We ran LDA on a freestanding sheet of romarchite (SnO) (number of layers: 4) and found that its electron affinity is 4.41 eV. As measured, SnO (P4/nmm) has an electron affinity of 3.8 eV (printed film about 4 nm thick, UPS).
When the (100) surface of BaLi2GeS4 [I-42m] (10.0 Å film) is calculated with PBE, the ionization energy is 6.12 eV.
When cubic Pb4Te3S [Pm-3m, no. 221] is calculated with r2SCAN (remark: doubtful: the cell and its end members may not have kept one structure), the energy of mixing from PbS and PbTe in the Fm-3m structure is 63.27 meV/atom.
We ran PBE on the (100) surface of Ti2GaSeS2 [C2] (7.1 Å film) and found that its theoretical band gap is 0.00 eV.
We ran PET-MAD-S 1.6 (machine-learned potential) on orthorhombic ZrSnSe4 (zirconium tin selenide) [Imma, no. 74] and found that its volume is 27.0 Å³/atom.
We ran PBE on Mn3Al [Fm-3m] (remark: not the ground state; doubtful: the run may have ended in a false, metastable or unconverged electronic or spin state) and found that its density of states within about 0.2 eV of the Fermi level is 1.344 states/eV per atom, its mean Fermi velocity is 1.505 10⁵ m/s, its spin polarisation near the Fermi level is 19.06 % and its largest spin moment on one atom is 1.052 μB.
We ran PET-OMat-S (machine-learned potential) on monoclinic B4N3P [Cm, no. 8] and found that its volume is 7.3 Å³/atom.
When a sheet of GeBiSbSe4 is calculated with PBE (remark: doubtful), the work function is 4.87 eV.